Calculated properties

[r2SCAN+rVV10] monoclinic LaYO₂(CN₂) (space group P2₁/m, #11): volume per atom = 15.1 Å3/atom
[r2SCAN] trigonal Ni₂Co₃Te₈ (space group P-3m1, #164), (0001) slab, slab: large: F adsorption energy (r2SCAN) = -0.22 eV
[r2SCAN] trigonal LaAu₃O₆ (space group P-3m1, #164): theoretical density = 8.99 g/cm^3, decomposition energy (negative if stable) = 8 meV atom⁻¹, cohesive energy of the solid = 4.25 eV/atom
[r2SCAN] monoclinic Sc₂Hf₃N₆ (space group C2/m, #12), (131) slab: IP = 4.18 eV